crystal & space group & theory & volume [Å³ per atom] \\
\hline
TiOF2 & P6mm & r2SCAN+U & 16 \\